{"compound": "a bilayer of WSSe (Se-W-S from the bottom) on MoSSe (Se-Mo-S from the bottom) in AbA AcA stacking", "system": "sites lettered from the bottom, anions in capitals, strained to a common lattice", "method": "optB86b-vdW", "remark": "not checked against measurements; sensitive to the choice of valence shells", "relative stacking energy (AbA BaB set to zero) [meV per unit cell]": 70.67, "d_int (distance between the layers' facing atomic planes) [Å]": 3.677}
{"compound": "hydroxylated monoclinic ZrO2(-111), with 4.5 bridging OH per nm²", "system": "reaction O-H* + HfCl4 → O-HfCl3* + HCl at a full inhibitor layer of butanal (bound by butanal + H* → C4H9O*; 3.0 per nm²), 1.33 nm² cell, gas at 10 Pa", "method": "transition-state theory on rev-vdW-DF2//r2SCAN+rVV10", "remark": "not checked against measurements; a lower path may exist; from a constrained structure, not a true saddle; other bonds change too; the top may be a constrained point on the way into the layer; with estimated vibrations", "log10 of the net rate per site in s⁻¹ at 150 °C, for this reaction in the absence of competing ones": -2.8, "log10 of the net rate per site in s⁻¹ at 250 °C, for this reaction in the absence of competing ones": -2.3, "log10 of the net rate per site in s⁻¹ at 350 °C, for this reaction in the absence of competing ones": -2.1}